First-principles data

crystal	symmetry	case	functional	result
W3Ge	P4/mmm	-	r²SCAN	ρλ figure of merit for basal-plane transport 8.079 10⁻¹⁶ Ω m²; ρλ product along [001] 6.603 10⁻¹⁶ Ω m²
CaAlSi	P4/nmm	-	PBEsol	ρλ figure of merit for basal-plane transport 11.47 10⁻¹⁶ Ω m²; ρλ product along [001] 19.43 10⁻¹⁶ Ω m²; Voigt-Reuss-Hill Poisson ratio ν_VRH 0.229; longitudinal sound speed in the polycrystalline material 6.434 km s⁻¹; S-wave velocity of the polycrystalline material 3.816 km s⁻¹; Debye temperature from elastic wave velocities 459.7 K
3C-Ag	-	+3% biaxial strain in the (111) plane, other dimensions held	optB88-vdW	ρλ figure of merit for basal-plane transport 9.041 10⁻¹⁶ Ω m²; ρλ product along [001] 8.854 10⁻¹⁶ Ω m²; elastic strain energy 19.90 meV atom⁻¹; direction-averaged in-plane stress σip (positive for tension) 5.754 GPa
AlCaCu	P4/nmm	-	PBEsol	ρλ figure of merit for basal-plane transport 8.705 10⁻¹⁶ Ω m²; ρλ product along [001] 35.12 10⁻¹⁶ Ω m²; Voigt-Reuss-Hill Poisson ratio ν_VRH 0.253; longitudinal sound speed in the polycrystalline material 5.076 km s⁻¹; S-wave velocity of the polycrystalline material 2.918 km s⁻¹; Debye temperature from elastic wave velocities 354.2 K
CuHfSc	I4mm	on the lattice of HfTiCu	r²SCAN	ρλ figure of merit for basal-plane transport 8.246 10⁻¹⁶ Ω m²; ρλ product along [001] 18.92 10⁻¹⁶ Ω m²
GaGeZn2	R3m	on the lattice of GaAl2Ge	r²SCAN	ρλ figure of merit for basal-plane transport 9.217 10⁻¹⁶ Ω m²; ρλ product along [001] 6.330 10⁻¹⁶ Ω m²
RuSiV	I4mm	-	r2SCAN+D3(BJ)-ATM	ρλ figure of merit for basal-plane transport 13.42 10⁻¹⁶ Ω m²; ρλ product along [001] 7.987 10⁻¹⁶ Ω m²
CuGe2La2Ni	P-6m2	-	PBEsol	ρλ figure of merit for basal-plane transport 17.71 10⁻¹⁶ Ω m²; ρλ product along [001] 160.8 10⁻¹⁶ Ω m²; Voigt-Reuss-Hill Poisson ratio ν_VRH 0.321; longitudinal sound speed in the polycrystalline material 4.392 km s⁻¹; S-wave velocity of the polycrystalline material 2.254 km s⁻¹; Debye temperature from elastic wave velocities 272.6 K
AgCuGa2	I4/mmm	-	r2SCAN+D3(BJ)-ATM	ρλ figure of merit for basal-plane transport 6.894 10⁻¹⁶ Ω m²; ρλ product along [001] 8.577 10⁻¹⁶ Ω m²
CuNiRu	I4mm	-	r²SCAN	ρλ figure of merit for basal-plane transport 5.459 10⁻¹⁶ Ω m²; ρλ product along [001] 8.833 10⁻¹⁶ Ω m²
AuB	I4/mmm	-	PBEsol	ρλ figure of merit for basal-plane transport 7.763 10⁻¹⁶ Ω m²; ρλ product along [001] 22.45 10⁻¹⁶ Ω m²
SrLa2AlN	P4/mmm	-	PBEsol	ρλ figure of merit for basal-plane transport 24.30 10⁻¹⁶ Ω m²; ρλ product along [001] 23.43 10⁻¹⁶ Ω m²; Voigt-Reuss-Hill Poisson ratio ν_VRH 0.236; longitudinal sound speed in the polycrystalline material 4.690 km s⁻¹; S-wave velocity of the polycrystalline material 2.756 km s⁻¹; Debye temperature from elastic wave velocities 306.8 K
fluorite-type CoSi2	Fm-3m	+1% biaxial strain in the (001) plane	AM05	ρλ figure of merit for basal-plane transport 9.104 10⁻¹⁶ Ω m²; ρλ product along [001] 9.565 10⁻¹⁶ Ω m²; elastic strain energy 1.824 meV atom⁻¹; direction-averaged in-plane stress σip (positive for tension) 2.387 GPa
PdPtTi2	P4/mmm	-	r²SCAN	ρλ figure of merit for basal-plane transport 7.062 10⁻¹⁶ Ω m²; ρλ product along [001] 6.153 10⁻¹⁶ Ω m²
CaP2RhRu	I-4m2	-	PBEsol	ρλ figure of merit for basal-plane transport 18.61 10⁻¹⁶ Ω m²; ρλ product along [001] 14.49 10⁻¹⁶ Ω m²; Voigt-Reuss-Hill Poisson ratio ν_VRH 0.234; longitudinal sound speed in the polycrystalline material 6.256 km s⁻¹; S-wave velocity of the polycrystalline material 3.687 km s⁻¹; Debye temperature from elastic wave velocities 488.5 K
Ru2Ta	P-6m2	-	PBEsol	ρλ figure of merit for basal-plane transport 6.230 10⁻¹⁶ Ω m²; ρλ product along [001] 17.16 10⁻¹⁶ Ω m²; Voigt-Reuss-Hill Poisson ratio ν_VRH 0.389; longitudinal sound speed in the polycrystalline material 5.059 km s⁻¹; S-wave velocity of the polycrystalline material 2.159 km s⁻¹; Debye temperature from elastic wave velocities 296.2 K
AsRh2SiSr	I4mm	-	PBEsol	ρλ figure of merit for basal-plane transport 17.40 10⁻¹⁶ Ω m²; ρλ product along [001] 16.40 10⁻¹⁶ Ω m²; Voigt-Reuss-Hill Poisson ratio ν_VRH 0.236; longitudinal sound speed in the polycrystalline material 4.933 km s⁻¹; S-wave velocity of the polycrystalline material 2.901 km s⁻¹; Debye temperature from elastic wave velocities 366.2 K
AlTi2Zr3	P4/mmm	-	PBEsol	ρλ figure of merit for basal-plane transport 7.505 10⁻¹⁶ Ω m²; ρλ product along [001] 17.75 10⁻¹⁶ Ω m²; Voigt-Reuss-Hill Poisson ratio ν_VRH 0.334; longitudinal sound speed in the polycrystalline material 5.264 km s⁻¹; S-wave velocity of the polycrystalline material 2.631 km s⁻¹; Debye temperature from elastic wave velocities 327.4 K
Cu3GeSr2	R-3m	-	PBEsol	ρλ figure of merit for basal-plane transport 16.48 10⁻¹⁶ Ω m²; ρλ product along [001] 10.18 10⁻¹⁶ Ω m²; Voigt-Reuss-Hill Poisson ratio ν_VRH 0.304; longitudinal sound speed in the polycrystalline material 3.950 km s⁻¹; S-wave velocity of the polycrystalline material 2.095 km s⁻¹; Debye temperature from elastic wave velocities 260.9 K
AgPd2Sc	P4/mmm	-	r²SCAN	ρλ figure of merit for basal-plane transport 40.79 10⁻¹⁶ Ω m²; ρλ product along [001] 51.12 10⁻¹⁶ Ω m²
Ag3Ni	I4/mmm	-	PBEsol	ρλ figure of merit for basal-plane transport 10.55 10⁻¹⁶ Ω m²; ρλ product along [001] 9.323 10⁻¹⁶ Ω m²
NaS2Zr	R-3m	-	PBEsol	ρλ figure of merit for basal-plane transport 12.46 10⁻¹⁶ Ω m²; ρλ product along [001] 149.7 10⁻¹⁶ Ω m²
Ca2N2Pt	I4/mmm	-	PBEsol	ρλ figure of merit for basal-plane transport 23.23 10⁻¹⁶ Ω m²; ρλ product along [001] 10.14 10⁻¹⁶ Ω m²; Voigt-Reuss-Hill Poisson ratio ν_VRH 0.267; longitudinal sound speed in the polycrystalline material 5.042 km s⁻¹; S-wave velocity of the polycrystalline material 2.845 km s⁻¹; Debye temperature from elastic wave velocities 377.4 K
fcc Ir	Fm-3m	-0.75% uniaxial strain along [111]	r²SCAN	ρλ figure of merit for basal-plane transport 3.706 10⁻¹⁶ Ω m²; ρλ product along [001] 3.778 10⁻¹⁶ Ω m²; elastic strain energy 1.585 meV atom⁻¹; σ_uniaxial (tensile > 0) -4.897 GPa
CCuV2	R-3m	on the lattice of V2RhC	r²SCAN	ρλ figure of merit for basal-plane transport 9.252 10⁻¹⁶ Ω m²; ρλ product along [001] 10.66 10⁻¹⁶ Ω m²
Cu2IrPt	P4mm	on the lattice of IrNiCu2	PBEsol	ρλ figure of merit for basal-plane transport 6.099 10⁻¹⁶ Ω m²; ρλ product along [001] 10.55 10⁻¹⁶ Ω m²
AuAg	R-3m	-	r²SCAN	ρλ figure of merit for basal-plane transport 8.295 10⁻¹⁶ Ω m²; ρλ product along [001] 9.870 10⁻¹⁶ Ω m²
MgNiPtZn	I-4m2	-	r²SCAN	ρλ figure of merit for basal-plane transport 13.93 10⁻¹⁶ Ω m²; ρλ product along [001] 7.476 10⁻¹⁶ Ω m²
Ta2Zr2CN	P3m1	-	PBEsol	ρλ figure of merit for basal-plane transport 15.56 10⁻¹⁶ Ω m²; ρλ product along [001] 21.39 10⁻¹⁶ Ω m²; Voigt-Reuss-Hill Poisson ratio ν_VRH 0.354; longitudinal sound speed in the polycrystalline material 5.187 km s⁻¹; S-wave velocity of the polycrystalline material 2.463 km s⁻¹; Debye temperature from elastic wave velocities 336.9 K
AlBaZn2	R-3m	-	r²SCAN	ρλ figure of merit for basal-plane transport 11.44 10⁻¹⁶ Ω m²; ρλ product along [001] 24.70 10⁻¹⁶ Ω m²
CuPtRh2	I-4m2	-	r²SCAN	ρλ figure of merit for basal-plane transport 8.817 10⁻¹⁶ Ω m²; ρλ product along [001] 15.70 10⁻¹⁶ Ω m²
CNNbZr	R3m	-	PBEsol	ρλ figure of merit for basal-plane transport 8.031 10⁻¹⁶ Ω m²; ρλ product along [001] 12.88 10⁻¹⁶ Ω m²